First-principles data

Within r2SCAN+rVV10, ZrO2(110) [Fm-3m] covered by NbFeSb(110) [F-43m] is found to have a separation work of 1.78 J/m², a closest atomic contact across the interface of 1.96 Å and an interface dipole of 1.34 eV.

Within r2SCAN+rVV10, I-42d CdSnP2(110) on I-42d ZnGeAs2(110) (remark: not checked against measurements) is found to have a VBM of the film relative to the substrate of -0.38 eV and a CBM of the film relative to the substrate of -0.14 eV.